B3LYP-D4/C-PCM gives the first intermediate in the aqueous cleavage of the Si-H bond of Si(SiH3)F2-H (a cluster model of silicon) by OH⁻ with N(CH3)4⁺ (3 further explicit waters, etchant at 1 mol/L, its parts already together, associative path; at this point: adduct) a distance between the central Si and the leaving H of 1.487 Å, a Si–O bond distance (new bond) of 1.697 Å and a ∠(new bond, bond to LG) of 117 °.

HISS gives N on the O site (N_O) in Hf1 O4 Zr1 in Pc (O site, CN = 2 Hf + 2 Zr, ⟨d⟩ = 2.19 Å, M = 0 μB (q = +7) and 1 μB (q = +6), metastable geometry for q = +6) (remark: it has rearranged away from the named sites; one charge is never the lowest (negative U); an unsure charge correction; a lower structure may be missing; the host also self-traps holes; such values missed their lab check) a photon energy of vertical emission on hole capture at charge +6, if radiative of 3.12 eV and a vertical valence-band-to-defect transition energy, initial charge +7 of 5.52 eV.

r2SCAN+rVV10 on r2SCAN geometries gives an extra Co atom in amorphous Ta3N5 (charge +3, Fermi level at mid-gap, mean over cells' lowest sites) (remark: not checked against measurements; a learned potential made the glass; the glass settled further in some cells) a solution energy relative to bulk Co of -0.84 eV and a formation energy with μ_Co set to the energy of an isolated Co atom of -5.73 eV.

G0W0@ωB97X-D3(BJ)//ωB97X-D3(BJ) gives gaseous AsHF2 (name: difluoroarsine) (remark: not checked against measurements) a binding energy of the occupied level numbered 8 from the HOMO, degenerate sets counted once of 21.6 eV and a binding energy of the occupied level numbered 9 from the HOMO, degenerate sets counted once of 36.9 eV.

r2SCAN ΔSCF on r2SCAN+rVV10 geometries predicts that a surface Ru atom (bonded to 9 Ru, and to Ru of the adsorbate; level with the adsorbate-free surface's top heavy atom; one of 2 alike) beside intact adsorbed RuCp2 on bare (0001)-oriented ruthenium surface (adsorbed at a surface density of 0.99 × 10¹⁴ per cm²) (remark: its lab check passed, but had no case like this; partly dissociated, with a bond stretched by over 18%) has a Ru 3d5/2 BE (vs. EF, one-point calibration to experiment) of 279.74 eV, a Ru 3d5/2 BE shift from the substrate signal of -0.26 eV, a Ru 3d5/2 BE shift from the substrate line (initial-state part only) of -0.18 eV and a final-state term of ΔEB(Ru 3d5/2) relative to the substrate peak of -0.08 eV.

LAK ΔSCF on r2SCAN geometries predicts that a Ti atom (bonded to 4 N at 2.07 to 2.15 Å and 1 O at 2.14 Å; bonded to the added N; in the electrode's outer plane that the polarization points towards) at interstitial N (1.4 Å outside the electrode's outer plane that the polarization points towards) in a stack of orthorhombic-phase Hf0.5Zr0.5O2 with TiN(111) top and bottom electrodes (remark: atoms' shifts narrowly missed their lab check; one small model of the interface; the stack's own moments are left out) has a Fermi-level-referenced Ti 2p3/2 binding energy (calibrated with one measured line) of 454.68 eV and a Ti 2p CLS vs. the average BE in the defect-free electrode interior of -0.30 eV.

harmonic transition-state theory on rev-vdW-DF2 gives the reaction Si3H8* → SiH3SiH2* + SiH3* on Si/Ti-terminated Ti5Si3(0001) (remark: this method missed its lab check on barriers; the program warned about an electronic state; it probably has a faster way to split; no saddle, as the path falls straight to the products) a log10 of the forward rate coefficient in s⁻¹ at 200 °C of 12.5, a log10 of the forward rate coefficient in s⁻¹ at 300 °C of 12.3, a log10 of the forward rate coefficient in s⁻¹ at 400 °C of 12.2, a log10 of the site-normalized backward rate constant in s⁻¹ at unit coverages, 300 °C of -4.7 and a log10 of the reaction probability per incident gas molecule at 300 °C of 0.0.

HSE06 gives the H interstitial near the interface between HfO2/SiO2 and Si0.75Ge0.25(001) strained to Si (3.7 Å into the Si0.75Ge0.25 from interface 1, the upper (001) face of Si0.75Ge0.25 against SiO2, bonded to 2 Si at charge +1, bonded to 1 Si at charge -1) (remark: one site in one model; this method missed its lab check) a (0/-1) charge transition level above the VBM of Si0.75Ge0.25 of 0.56 eV, an EC − Et (0/-1, Si0.75Ge0.25) of 0.36 eV, a (0/-1) charge transition level above the a-SiO2 VBM of 4.79 eV, a (0/-1) charge transition level below the CBM of amorphous SiO2 of 2.69 eV, a (0/-1) charge transition level above the a-HfO2 VBM of 4.02 eV and a (0/-1) charge transition level below the CBM of amorphous HfO2 of 1.53 eV.

r²SCAN gives Bi migration by the vacancy mechanism in TaC in Fm-3m (on C's site, paired with a vacancy of C, rich limits set by the pure elements or spontaneous vacancies, ignoring other compounds) (remark: this method missed its lab check; may not be converged with the cell's size; diffusion in real samples may be far faster) an activation energy for diffusion including vacancy formation in the tantalum-rich limit of 3.48 eV and an activation energy for diffusion including vacancy formation in the carbon-rich limit of 4.11 eV.

transition-state theory on r2SCAN+rVV10 with RPBE's prefactor gives a single Co adatom at a close-packed step of fcc Co(100) (remark: this method missed its lab check on barriers) an interlayer mass-transport rate per path, hopping mechanism, downward, at 25 °C of 0.0022 s⁻¹, an interlayer mass-transport rate per path, hopping mechanism, downward, at 100 °C of 2.6 s⁻¹, an interlayer mass-transport rate per path, hopping mechanism, downward, at 250 °C of 8200 s⁻¹ and an interlayer mass-transport rate per path, hopping mechanism, downward, at 400 °C of 710000 s⁻¹.

ωB97M-V//ωB97X-D3(BJ) predicts that gaseous FeEt(CO)2 (name: dicarbonyl(ethyl)iron) (remark: not checked against measurements) has an adiabatic ionization energy of 6.81 eV.

r²SCAN gives Si3Ge (space group P-4m2) in which Tl replaces 1.04% of the Si atoms (3.8×10²⁰ cm⁻³) (ordered alloy host, neutral periodic dopants, site surrounded by 2 Si and 2 Ge, undoped r2SCAN lattice kept, Wyckoff site symmetry mm2, no SOC) (remark: the same calculation in HSE06 missed its lab check; another form is close in energy, and other methods may prefer it; the mass is rough, as the band is strongly mixed) a hole optical effective mass of 0.364 m₀ and an unscreened plasma frequency of 1.20 eV.

r2SCAN on r2SCAN+rVV10 geometries predicts that a surface O atom (bonded to 3 Hf, and to Si of the adsorbate; 0.5 Å below the adsorbate-free surface's top heavy atom) beside intact adsorbed SiH2(NHtBu)2 on bare monoclinic HfO2(-111) (coverage 0.76 per nm²) (remark: at best metastable, as a reacted form is lower) has a Bader charge on O in the ground state of -1.49 e and a Bader charge on core-ionised O, counting the hole's positive charge of -0.91 e.

LAK on r2SCAN geometries predicts that a Ga atom (bonded to 4 O; 3.29 Å from the defect) at interstitial H (charge -1; as H on metal; nearest metals Ga at 1.6 Å, Ga at 2.3 Å, Ga at 2.4 Å, Ga at 2.8 Å and Ga at 3.0 Å) in a-InGaO (In:Ga = 1:5) (remark: such values missed their lab check; a learned potential made the glass; usually not the lowest form at this charge) has a ⁷¹Ga QCC (C_Q) of 24.9 MHz.

rev-vdW-DF2//r2SCAN+rVV10 predicts that ZrN(100), initially unterminated, after 9.5 N/nm² were exchanged for 2 O each (periodic surface cell, 0.84 nm² in area) (remark: a rebuilt layer, which a real surface needn't reach; the slab may be too thin) has a φ of 3.31 eV and a modification-induced work function change, ΔΦ of 0.59 eV.

r²SCAN gives a freestanding 2.2-nm-thick (100)-oriented thin film of cubic N1 Ta1 in Fm-3m (10-atomic-layer-thick film) a Fermi-level DOS per atom of 0.328 states/(eV atom).

r2SCAN with half a core hole predicts that the mean spectrum of 8 random O atoms in a-GaZnO (Ga:Zn = 5:1) (non-defective cell, melt-quench realization 3, spectrum broadened by 1 eV, photon energies calibrated using the experimental ZnO peak) (remark: such values missed their lab check; a learned potential made the glass) has an O K-edge absorption threshold (taken at a cross-section of 0.25 Mb) of 532.59 eV, an O K-edge XAS centroid (528–548 eV) of 539.21 eV and an O K-edge NEXAFS peak energy (sole peak) of 535.6 eV.

r2SCAN ΔSCF predicts that an O atom (bonded to 2 Hf at 2.19 to 2.29 Å and 3 Ti at 2.21 to 2.38 Å; 1.4 Å outside the electrode's outer plane) in a stack of TiN(111)/a-HfO2/TiN(111) (+5.2 O/nm²) (remark: atoms' shifts narrowly missed their lab check; one small model of the interface; the stack has a lower, rebuilt form; the shift's zero is unsure by a few tenths of an eV) has an oxygen 1s binding energy minus its average over the amorphous HfO2 region 3 to 5.5 Å away from the metal of -0.18 eV.

HSE06 on r2SCAN geometries gives a Zn atom (bonded to 4 O at 1.87 to 2.32 Å) in amorphous In-Ga-Zn-O (In:Ga:Zn = 1:3:6) (defect-free quenched configuration #8) (remark: such values missed their lab check; a learned potential made the glass) a QCC C_Q for Zn-67 of -36.7 MHz.

PBEsol predicts that wurtzite GaN co-doped with Be (8.33% of cation sites) and Zr (8.33% of cation sites) (stress-free, one Ga40Be4Zr4N48 SQS, homogeneous ferroelectric reversal along the path through the layered-hexagonal nonpolar reference) (remark: not checked against measurements) has a transition-state energy for polarization switching, relative to the initial polar state of 345.5 meV per formula unit, an energy of the switched state referenced to the as-built state, dopants staying on the same sites of -6.0 meV per formula unit and a ferroelectric polarization Ps along c, half of the total reversal 2P_s of 129.4 μC cm⁻².

DD-RSH-CAM gives Be on the Dy site (Be_Dy) in cubic Dy2 O3 in Ia-3 (at the 8a Wyckoff position with 6 O nearest neighbours, average distance 2.28 Å) (remark: the host's gap may be too wide; this method missed its lab check; 4f levels left out) an ε(+2/+3) − Ev of 1.94 eV, an Ec − ε(+2/+3) of 4.79 eV, an ε(-1/0) − Ev of 2.39 eV and an Ec − ε(-1/0) of 4.33 eV.

transition-state theory on r2SCAN+rVV10 predicts that the reaction Ge-Se + HBr → Ge-Br + H-Se of one molecule with one Ge-Se bond in GeSe2 in the amorphous state (one typical bond, r = 2.65 Å, θ(Ge–Se–Ge) = 97°/105° to it, nearest neighbors of attacked Ge: 3 Se, of leaving Se: 3 Ge) (remark: not checked against measurements; a learned potential made the glass; the attacked bond doesn't fully break; no tunnelling or back reaction) has a log10 of the attempt frequency in s⁻¹ at 900 °C, including the zero-point energy factor of 13.0.

r²SCAN gives interfacial S at coincident W(001)/TiN(001) (A = 0.80 nm² per solute, coincidence lattice of 8:9 surface meshes, azimuthal rotation 45°, TiN strained by -0.2% and -0.2%) (remark: this method missed its lab check; an idealized interface, with no sites tried inside the TiN) a Rice-Wang strengthening energy per solute atom (positive = strengthening, negative = embrittling), solute remaining on the TiN surface of 0.27 eV and a solute-induced change in the work of separation per unit area, with the solute left on the TiN fracture surface of 0.05 J/m².

r²SCAN gives C on O's site next to interstitial H in beta-Ga2O3 in C2/m (on the O site with 3 Ga neighbours at a mean 1.91 Å, net spin 0 μB at charge +3 and 1 μB at charge +2, in a metastable form at charge +3) (remark: it has rearranged away from the named sites; one charge is never the lowest (negative U); this method missed its lab check) an ε(+2/+3) − Ev of 1.65 eV and an Ec − ε(+2/+3) of 1.37 eV.

DD-RSH-CAM gives Fe on the Nb site (Fe_Nb) in B-Nb2O5 (remark: a charge may not be stable; this method missed its lab check on levels) an emission FWHM at 300 K for electron capture in charge state -1 of 0.81 eV.

r2SCAN on HSE06 geometries predicts that O on N's site next to Si on Al's site in wurtzite AlN in P63mc (charge +1, spin 1/2, about Cs symmetry, nucleus: Al with 4 N at 1.87 to 1.92 Å, 3.02 Å from the atom with the most spin, mean of 2 alike) (remark: this charge is never the stable one; the isotropic part lacks core polarization) has a ²⁷Al isotropic hyperfine coupling constant of 31.8 MHz and an axial part b of the aluminum-27 hyperfine interaction (A∥ = A_iso + 2b) of 1.77 MHz.

HSE06 gives a Sn-vacancy complex (Sn_C–V_C) in cubic diamond (C) (charge 0, spin 1, about D3d symmetry, nucleus: C with 4 C at 1.54 to 1.55 Å, 2.41 Å from the atom with the most spin, mean of 6 alike) a carbon-13 contact hyperfine coupling of 6.40 MHz, a b(¹³C) (where A∥ = a + 2b) of 1.24 MHz, a site spin magnetisation (Voronoi-cell integration) of 0.017 electrons, an integrated s spin density inside the atomic PAW sphere of 0.002 electrons and a p contribution to the site's PAW-sphere spin magnetisation of 0.012 electrons.

rev-vdW-DF2 predicts that the band of the bend of NH bonded to two Si (2 modes per cell) at the reacting site before the step Ru(dmbd)(CO)3 → Ru(dmbd)(CO)2* + CO (dmbd = 2,3-dimethylbutadiene) on β-Si3N4(0001) with 6.0 NH2/nm² and 6.0 NH/nm² (computational cell 1.5 nm² in area) (remark: not checked against measurements) has an IIR per cell (E ⊥ surface) of 23 km/mol.

LAK on r2SCAN geometries gives an O atom (bonded to 2 In and 2 Zn; 2.77 Å from the defect) at interstitial H (charge -1; as H on metal; nearest metals Ga at 1.8 Å, In at 1.9 Å, Ga at 2.6 Å, In at 2.8 Å and Zn at 3.5 Å) in amorphous InGaZnO4 quenched at 3 K/ps (remark: such values missed their lab check; a learned potential made the glass; usually not the lowest form at this charge; includes a lasting rearrangement of the glass; the sign means little, as η is near 1) a C_Q(¹⁷O) of 2.95 MHz.

r²SCAN gives ZrO2 in P42/nmc (tetragonal structure, in tension along [110], other stresses relaxed) (remark: past the first instability in r2SCAN) a transverse strain ε_[001] under an applied tensile strain of 50% of 15.5 %, a transverse strain ε_[001] under an applied tensile strain of 52.5% of 15.9 % and a transverse strain ε_[001] under an applied tensile strain of 55% of 14.7 %.

PBEsol on HSE06 geometries gives Al on Y's site next to Al on Y's site in cubic Y2O3 in Ia-3 (charge -1, spin 1/2, on the Y site with 6 O at a mean 2.28 Å and the Y site with 6 O at a mean 2.28 Å, about C1 symmetry, nucleus: Y with 6 O at 2.27 to 2.35 Å, 3.8 Å from the atom with the most spin) (remark: hardly checked against measurements for such a metal; the orbital term is left out, and may be large; the isotropic part lacks core polarization) an isotropic HFCC of ⁸⁹Y of -27.1 MHz and an A_dip(⁸⁹Y) (A∥ = A_iso + 2A_dip) of -1.02 MHz.

LAK on r2SCAN geometries predicts that a Ga atom (neighbours O at 1.86, 1.86 and 1.88 Å; H at 1.56 Å; nearest metal Ga at 3.04 Å; 1.56 Å from the defect) at an O vacancy with one H 2.8 Å away (charge -1; as H on metal; the missing O was bonded to 2 In and 2 Ga; the metals nearest to the vacant site are In at 1.8 Å, Ga at 1.9 Å, In at 2.2 Å, Ga at 2.5 Å and Ga at 3.6 Å) in a-InGaO (In:Ga = 2:1) (remark: such values missed their lab check; a learned potential made the glass; metals trap two of the electrons, and in HSE06 such forms are almost never as stable as charge +1; includes a lasting rearrangement of the glass) has a ⁷¹Ga QCC (C_Q) of -10.5 MHz and an EFG asymmetry parameter η of 0.79.